Computed values

With HSE06-D3(BJ), we obtain for the band of the bend of OH bonded to Si (the highest in wavenumber of 3 such; one mode per cell) on amorphous SiO2 with 4.1 OH per nm² (1.5 nm² cell) (remark: such values missed their lab check in r2SCAN+rVV10; one small patch, and a learned potential made the glass) a harmonic frequency ω of 1153 cm⁻¹.

Calculations on the band of the Ga-O stretch of OH bonded to Ga and In (2 modes per cell) at the reacting site after the step O-GaMe2* + H2O → O-GaMe(OH)* + CH4 (earlier: GaMe3 binds at O-H and loses Me as CH4) on amorphous InGaZnO4 with 6.9 OH per nm² (1.2 nm² cell) with rev-vdW-DF2 (remark: such values missed their lab check in r2SCAN+rVV10; one small patch, and a learned potential made the glass; the product may have lower forms) yield an intensity-weighted band centre (harmonic) of 509 cm⁻¹.

Calculations on the band of the symmetric stretch of H bonded to Mo and Si (mixed with the antisymmetric stretch of H bonded to Mo and Si; 2 modes per cell) at the reacting site after the step SiH3(NiPr2) → SiH3* + NiPr2* on bare molybdenum (110) substrate (simulation cell of 1.1 nm²) with DFT (PBEsol) (remark: such values missed their lab check in r2SCAN+rVV10; the product may have lower forms) yield an intensity-weighted band centre (harmonic) of 1548 cm⁻¹.

With rev-vdW-DF2, we obtain for the band of the symmetric C-H stretch of CH3 bonded to N (mixed with the C-H stretch of CH2 bonded to C and N; one mode per cell) at the reacting site before the step N-Hf(NH2)(NEtMe)2* + NH3 → N-Hf(NH2)2(NEtMe)* + HNEtMe (earlier: Hf(NEtMe)4 binds at N-H and loses NEtMe as HNEtMe, then NH3 replaces the grafted group's NEtMe with NH2, releasing HNEtMe) on β-Si3N4(0001) with 6.0 NH2 and 6.0 NH per nm² (1.5 nm² cell) (remark: such values missed their lab check in r2SCAN+rVV10) a harmonic frequency ω of 2839 cm⁻¹.

With DFT (PBEsol), we obtain for the band of the Si-O stretch of OH bonded to Hf and Si (one mode per cell) at the reacting site before the step O-H* + O-HfCl3* → (O)2HfCl2* + HCl (earlier: HfCl4 binds at O-H and loses Cl as HCl) on Si(100)-(2×1), with one OH and one H on each dimer, and every OH on the same side of the row (1.2 nm² cell) a harmonic frequency ω of 702 cm⁻¹.

With rev-vdW-DF2, we obtain for the band of the skeletal bend at N bonded to two C, Ru and Ti (the lower in wavenumber of 2 such; one mode per cell) at the reacting site after the step Ti(NMe2)4 → Ti(NMe2)3* + NMe2* on Ru(0001) + 1/4 ML O (hcp hollows, 2×2) (simulation cell of 1.0 nm²) (remark: such values missed their lab check in r2SCAN+rVV10; the product may have lower forms) a harmonic frequency ω of 446 cm⁻¹.

Calculations on the (B_In–H_i) defect complex in InP (charge -1, C3v symmetry, local vibrational mode: the 6th highest of 7 found about its light atoms, in a phonon gap) with DFT (r2SCAN) (remark: its lab check passed, but had no case like this; the defect has a further local mode, which wasn't calculated) yield a harmonic frequency ω of 274 cm⁻¹ and a harmonic LVM frequency for ¹⁰B instead of ¹¹B at the defect B site of 275 cm⁻¹.